DFT results

Crystal; Symmetry; Method; Remark; Largest local spin magnetic moment μ_spin [Bohr magnetons]
trigonal H2 Mn2 O3; No. 164; DFT (LDA); not the ground state; 4.263